{"compound": "reaction Al(C2H5)2(Cp)* → Al(C2H5)(Cp)* + C2H5* on Al-terminated RuAl(100)", "method": "harmonic transition-state theory on RPBE//rev-vdW-DF2", "log10(k_1/s⁻¹), forward step, T = 200 °C": 3.8, "log10(k_1/s⁻¹), forward step, T = 300 °C": 5.4, "log10(k_1/s⁻¹), forward step, T = 400 °C": 6.5, "log10 of the backward rate constant in site⁻¹ s⁻¹ at 300 °C and unit coverages": 4.5, "log10 of the reactive sticking coefficient at 300 °C": -12.7}
{"compound": "BLi2Pd3", "space_group": "P4_332", "system": "at the r2SCAN equilibrium geometry", "method": "r²SCAN", "ballistic conductance per unit area across the (001) plane [×10¹⁵ S/m²]": 0.327, "ballistic conductance per unit area across the (110) plane [×10¹⁵ S/m²]": 0.324, "ballistic conductance per unit area across the (111) plane [×10¹⁵ S/m²]": 0.325}
{"compound": "gaseous 4-methylamino-3-penten-2-one (Hacnac)", "system": "C atom (bonded to N and 2 C), isolated gas-phase molecule", "method": "r2SCAN on r2SCAN+rVV10 geometries", "Bader charge on C in the ground state [e]": 0.48, "C Bader charge (core-hole state, incl. hole charge) [e]": -0.69}
{"compound": "a-Al2O3 (7.2 OH/nm²)", "system": "reaction O-H* + WF6 → O-WF5* + HF at a full inhibitor layer of bis(dimethylamino)dimethylsilane (bound by SiMe2(NMe2)2 + H* → SiC4H12N* + C2H7N; 1.8 per nm²), cell footprint 1.11 nm², gas pressure set to 10 Pa", "method": "transition-state theory on HSE06-D3(BJ)//r2SCAN+rVV10", "remark": "not checked against measurements; from a constrained structure, not a true saddle; one patch of a glass that a learned potential made; the slab has a lower form; the top may be a constrained point on the way into the layer; with estimated vibrations", "log k (base 10, k in s⁻¹) for the surface reaction from the adsorbed state at 400 °C": 8.3}